DFT results

The (100) face of orthorhombic Ga5AsSb4 in No. 44 (6.5 Å film) was studied in PBE, where its VBM depth below vacuum equals 4.70 eV.

Within HSE06, a (001)-oriented slab of CaO (about 14 Å thick) is found to have a VBM depth below vacuum of 5.05 eV.

Within LDA, the (110) face of cubic C in No. 227 (8.8 Å film, hydrogen-capped) is found to have a VBM depth below vacuum of 3.32 eV.

Within revPBE, the (010) face of orthorhombic YSc2N3 in No. 71 (4.7 Å film) is found to have a VBM depth below vacuum of 2.69 eV.

The (010) face of monoclinic NiNbO4 in No. 13 (10.9 Å film) was studied in r²SCAN, where its VBM depth below vacuum equals 7.96 eV.

Within PBE+D3(BJ), a 2D sheet of tetragonal Sb2OS2 in No. 129 (1 layer) is found to have a VBM depth below vacuum of 4.40 eV.

A 2D sheet of monoclinic In3TeSeS in No. 8 (2 layers) was studied in HSE06 (remark: doubtful), where its VBM depth below vacuum equals 5.79 eV.

The (0001) face of 2H-Si (6.4 Å film, hydrogen-capped) was studied in HSE06@PBE, where its VBM depth below vacuum equals 5.12 eV.

The (010) surface of K2Au2GeSe4 in Fddd (14.0 Å film) was studied in PBE, where its VBM depth below vacuum equals 5.16 eV.

Within PBEsol, the (110) surface of rock-salt MgS in Fm-3m (9.2 Å film) is found to have a VBM depth below vacuum of 4.96 eV.

The (0001) face of rhombohedral GaAlO3 in No. 148 (8.9 Å film) was studied in WC, where its VBM depth below vacuum equals 6.62 eV.

The (100) surface of Mg3H2Cl4 in I4/mmm (10.9 Å film) was studied in HSE06@PBE, where its VBM depth below vacuum equals 8.31 eV.